First-principles data

HSE06 on r²SCAN geometries run on amorphous 1:1:2 indium-gallium-zinc oxide, O atom (bonded to 2 In and 2 Zn; 3.96 Å from the defect) at an O vacancy (charge +2; the missing O was bonded to 1 Ga and 2 Zn; nearest metals Zn at 2.4 Å, Zn at 2.5 Å, Ga at 3.0 Å, Zn at 3.1 Å and Ga at 3.3 Å) (remark: such values missed their lab check; a learned potential made the glass) finished: ¹⁷O C_Q = -3.40 MHz
r2SCAN run on amorphous 5:1:3 indium-gallium-zinc oxide, O atom (bonded to 2 In and 2 Zn; 2.95 Å from the defect) at interstitial H (charge -1; as H on metal; nearest metals In at 1.8 Å, In at 1.9 Å, Zn at 2.7 Å, Zn at 3.4 Å and In at 3.4 Å) (remark: such values missed their lab check; a learned potential made the glass; usually not the lowest form at this charge; includes a lasting rearrangement of the glass; the sign means little, as η is near 1) finished: ¹⁷O C_Q = 1.82 MHz, asymmetry parameter η of the electric field gradient tensor = 0.97
r²SCAN+rVV10 run on silicon and cerium co-doped HfO2, antipolar orthorhombic phase (Pbca), at 3.12% and 3.12% of cation sites, respectively, zero pressure, one Hf30SiCeO64 SQS finished: cell volume normalized per cation site = 32.94 Å3
PBE0-D3(BJ) on r²SCAN+rVV10 geometries run on amorphous LaAlO3, reaction Al-O + HF → Al-F + H-O of one molecule with one Al-O bond, at one 1.79 Å bond picked as typical, with the attacked Al bonded to 4 O, and the leaving O to 2 Al and 1 La at angles of 93° and 126° to the bond (remark: a learned potential made the glass) finished: calculated Γ-point band gap of the cell before the molecule is introduced = 6.00 eV
TASK run on Si vacancy near the SiO2 interface on both polar faces of 4H-SiC (model 3), 5.8 Å inside 4H-SiC from interface 1, where its Si face (0001) meets SiO2, site bonded to 4 C (remark: one site in one model; the defect moves or rebonds away from this site; includes a wider rearrangement of the stack; the same calculation in HSE06 missed its lab check) finished: effective U for charge state +1 = 0.76 eV, effective U for charge state 0 = -0.76 eV
r²SCAN molecular dynamics run on initially clean Cu(111) surface with H at a coverage of 27.3 × 10¹⁴ cm⁻², recoil ejection of H from the surface, individual trajectory of hydrogen recoiling perpendicularly outward from the very top of the slab, initial kinetic energy 2.684 eV, 3 H–Cu bonds to the surface, 0 K, 0.66 nm² cell (remark: may be off, as the trajectory didn't conserve energy well) finished: normal kinetic energy of the H atom at 2.45 fs = 2.16 eV, normal kinetic energy of the H atom at 5.42 fs = 1.16 eV, normal kinetic energy of the H atom at 9.63 fs = 0.54 eV, normal kinetic energy of the H atom at 15.15 fs = 0.32 eV, normal kinetic energy of the H atom at 21.57 fs = 0.23 eV
r²SCAN on HSE06 geometries run on beta-Ga2O3 [C2/m], C on O's site next to Si on Ga's site, charge 0, spin 1/2, on the Ga site with 4 O at a mean 1.84 Å and the O site with 3 Ga at a mean 1.87 Å, about C1 symmetry, nucleus: C with 1 Si at 1.77 Å and 2 Ga at 1.89 to 1.94 Å, part of the defect and with the most spin finished: Voronoi atomic spin population ρ = 0.799 electrons
HISS run on F-substituted O dangling bond (one Si back bond) near the amorphous SiO2/monolayer MoS2 interface, z = 1.5 Å into amorphous SiO2, with z = 0 at interface 1 (remark: one site in one model; not checked against measurements) finished: passivation reaction energy (negative if exothermic) exchanging atoms with F2 molecules and O2 molecules (Fermi level at mid-gap of monolayer MoS2) = -2.98 eV
optB88-vdW//rev-vdW-DF2 run on HCO* on CO-precovered Ir(211), 9.1 CO nm⁻², surface cell area 1.09 nm² (remark: the same calculation in rev-vdW-DF2 missed its lab check on clean surfaces) finished: formation energy referenced to gas-phase CH4, H2O and H2 = 1.46 eV, shift in adsorption energy vs. the clean surface (positive if weaker) = 0.85 eV
r²SCAN+rVV10 on r²SCAN geometries run on an extra Y atom in organosilicate glass (SiCOH) with CH2 as a quarter of its bridges, charge +3, Fermi level at mid-gap, mean over cells' lowest sites (remark: not checked against measurements; the glass is a bond-switching model) finished: solution energy with respect to elemental bulk Y = 2.27 eV, insertion energy relative to an isolated Y atom = -2.07 eV
HSE06 run on ZnO, S–vacancy complex (S_O–v_Zn), charge +1, spin 1/2, about C1 symmetry, nucleus: Zn with 3 O at 1.95 to 1.96 Å and 1 S at 2.42 Å, 2.42 Å from the atom with the most spin (remark: the isotropic part lacks core polarization) finished: zinc-67 hyperfine interaction along the principal axis of weakest coupling = -6.85 MHz, intermediate-magnitude principal value of the ⁶⁷Zn hyperfine tensor = -9.18 MHz, largest-magnitude principal value of the ⁶⁷Zn hyperfine tensor = -9.53 MHz
r²SCAN+rVV10 run on amorphous La2Si2O7, reaction La-O + H2S → La-SH + H-O of one molecule with one La-O bond, at one 2.43 Å bond picked as typical, with the attacked La bonded to 6 O, and the leaving O to 1 Si and 2 La at angles of 116° and 136° to the bond (remark: a learned potential made the glass; other bonds change too; rough, as the saddle's unstable mode wasn't resolved; the attacked bond doesn't fully break; a higher saddle may lie on the way) finished: ZPE of the transition state minus that of the free gas and the empty glass = 0.09 eV
optB88-vdW//rev-vdW-DF2 run on SiCl4* dissociation into SiCl3* and Cl* on Si-terminated NiSi2(111) with 15.6 preadsorbed Ni atoms per nm², surface cell area 1.15 nm² (remark: not checked against measurements) finished: reaction energy E_rxn, non-interacting separate adsorbates = -1.02 eV
r²SCAN on r²SCAN+rVV10 geometries run on hydroxylated α-Al2O3(1-102), with 4.1 terminal OH and 4.1 bridging OH per nm², reacted H2S (split into SH (on Al) and H (on O)), coverage 0.82 per nm² (remark: other products may be lower) finished: ΔVL on adsorption with respect to the adsorbate-free substrate = 0.30 eV
DD-r²SCAN run on zinc-blende GaP [F-43m], Li on Ga's site, net spin 1 μB at charge -1 and 0 μB at charge -2 finished: generalized coordinate change ΔQ, charge states -1/-2 = 1.67 amu^½ Å, maximum displacement of any atom between the q = -1 and q = -2 geometries = 0.13 angstrom
HSE06 on r²SCAN geometries run on non-crystalline In-Ga oxide of metal composition In:Ga = 3:1, O atom (bonded to 3 In; 2.84 Å from the defect) at interstitial H (charge -1; as H on metal; nearest metals In at 1.8 Å, In at 1.9 Å, In at 2.9 Å, In at 3.2 Å and In at 3.3 Å) (remark: such values missed their lab check; a learned potential made the glass; usually not the lowest form at this charge) finished: ¹⁷O C_Q = 6.86 MHz